Within PBEsol, a neutral tin-on-germanium antisite (Sn_Ge) (site 2 of 4) in Ge4 Sn1 Te5 in Cm (calculated in a cell of 30 atoms) is found to have an avg. 1NN radial relaxation around the defect (+ outward, − inward) of 0.095 Å and a greatest distance moved by any host atom of 0.118 Å.
Within PET-MAD-S 1.6 (machine-learned potential), Ge1 Si1(010) surface in Cm (slab thickness 7.9 Å, H-passivated) is found to have a surface energy γ relative to the bulk crystal and gas-phase H2 of 0.333 J m-2.
A nanosheet of Ga2 S1 Se1 in P3m1 (layer count 4) was studied in HSE06, where its calculated direct band gap equals 2.308 eV.
A silicon-for-gallium substitution (Si_Ga) (site 3 of 3) in Ga1 In1 N2 in P3m1 (1 out of 9) was studied in PBE, where its lattice parameter along the a axis equals 3.386 Å, its unit-cell edge length c equals 16.71 Å, its average bond length at the dopant site (4 nearest neighbors) equals 1.826 Å and its relative variation of the volume per atom equals -0.536 %.
Within LDA, a nanosheet of S1 Se3 W2 in Cm (layer count 2) (remark: doubtful) is found to have a VBM depth below vacuum of 5.26 eV.
Within WC, Zn substituting for Co in Co in Fm-3m (1 in 27) is found to have a DOS within ~0.4 eV of EF of 1.095 states/eV per atom, a spin polarization P close to the Fermi level of -58.21 %, a net spin magnetisation per cell of 41.48 μB and a largest on-site spin moment of 1.690 μB.
A neutral vacancy on the silicon sublattice (V_Si) in willemite-II Si3N4 (calculated in a cell of 28 atoms) was studied in PBE, where its net spin magnetisation per cell equals 4 μB and its largest on-site spin moment equals 0.415 μB.
Within PBEsol, P1 W1 in P-6m2 is found to have a DOS within ~0.4 eV of EF of 0.380 states/eV per atom.
Within SCAN, Ag2 K2 Te4 Ti1 in P4_2/mcm is found to have an electron effective mass of 1.00 m0.
Li2 Nb1 O6 Ta1 in R3 was studied in PBE0@PBE, where its calculated band gap equals 6.20 eV.
Within PBEsol, Fe(001) surface in Fm-3m (film thickness 8.5 Å) (remark: doubtful) is found to have a surface energy σ of 3.87 J m-2. Measurements on Fe (Im-3m) find a mean surface energy of 1.95 J/m² (in ultra high vacuum or helium).
Al2 In1 P3 in Imm2 was studied in HSE06@PBE, where its calculated band gap equals 2.22 eV.
A nanosheet of Bi2 Te3 in R-3m (1 monolayer) was studied in LDA, where its energy of cleavage equals 0.32 J m-2.
Nb2 O5(010) surface in Pmmn (film thickness 19.5 Å) was studied in HSE06@PBE, where its E_vac − E_CBM equals 3.83 eV. In the lab, Nb2 O5 (phase not stated) shows an electron affinity of 4.25 eV.
Within optB88-vdW, the (001) surface of CoAl4 in I4/m (7.5 Å film) (remark: doubtful) is found to have a DOS within ~0.2 eV of EF of 0.467 states/eV per atom.
Ir1 Rh2 Sn1 in I4/mmm was studied in PET-MAD-S 1.6 (machine-learned potential), where its bulk modulus B0 equals 217 GPa.